compound, space group, case, theory, remark, result
CaScPt2Al(100) surface, I-4m2, 8.3 Å thin film, HSE06, -, electronic density of states near the Fermi level (within about 0.2 eV) 0.465 states/eV per atom
ordered Ba0.5Sr0.5Au2(11-20) surface, P6/mmm, 7.1 Å thin film, r²SCAN, -, electronic density of states near the Fermi level (within about 0.2 eV) 0.307 states/eV per atom
YPt2Sn, -, "(10-10) film, about 12 Å thick, with Au for the outermost Pt", r²SCAN, -, electronic density of states near the Fermi level (within about 0.2 eV) 0.451 states/eV per atom
Y2PtIn(110) surface, P4/mmm, 12.5 Å thin film, HISS, -, electronic density of states near the Fermi level (within about 0.2 eV) 0.544 states/eV per atom
CaCo2B2N(100) surface, I4/mmm, 5.1 Å thin film, PBEsol, -, electronic density of states near the Fermi level (within about 0.2 eV) 0.634 states/eV per atom; spin polarization ratio near the Fermi energy -20.57 %; maximum local spin moment 0.147 Bohr magnetons
FeCo6Ni5(001) surface, Immm, 10.3 Å thin film, PBEsol, -, electronic density of states near the Fermi level (within about 0.2 eV) 1.248 states/eV per atom; spin polarization ratio near the Fermi energy -70.01 %; maximum local spin moment 2.521 Bohr magnetons
SrRhCoSi2(100) surface, I-4m2, 6.0 Å thin film, LDA, doubtful, electronic density of states near the Fermi level (within about 0.2 eV) 0.626 states/eV per atom
CaMg3Zn, P21/m, "(010) surface, 6.4 Å film", r²SCAN, doubtful, electronic density of states near the Fermi level (within about 0.2 eV) 0.513 states/eV per atom
Ti3RuZn2, P4/mmm, -, HSE06, -, electronic density of states near the Fermi level (within about 0.2 eV) 0.257 states/eV per atom
BaIrGe(001) surface, P213, 6.7 Å thin film, vdW-DF2, -, electronic density of states near the Fermi level (within about 0.2 eV) 0.491 states/eV per atom
MgY5Sc4(101) surface, P4/mmm, 10.2 Å thin film, HSE06, -, electronic density of states near the Fermi level (within about 0.2 eV) 1.138 states/eV per atom
YScFe2CGe2, Cm, -, r²SCAN, -, electronic density of states near the Fermi level (within about 0.2 eV) 0.521 states/eV per atom; Voigt–Reuss–Hill shear modulus 73.89 GPa; polycrystalline Young's modulus (Hill) 186.5 GPa; Hill-averaged Poisson ratio 0.262; aggregate compressional wave velocity V_P 6.025 km/s; transverse elastic wave velocity in the polycrystal 3.421 km/s